DFT results

Se3Cl2 in #14
functional: optB88-vdW
remark: doubtful
reciprocal of the direction-averaged inverse hole effective mass: 2.570 mₑ

YLuO3 in P3m1, +3% biaxial strain in the (0001) plane, other dimensions held
functional: HSE06@PBE
theoretical E_g (direct): 5.405 eV

ordered Hf0.5Zr0.25Ti0.25N in #160
functional: GGA-PBEsol
ΔH_f: -1.94 eV/atom

tritin tetranitride (Sn3N4) in #159
functional: r²SCAN
V/N: 16.9 A^3/atom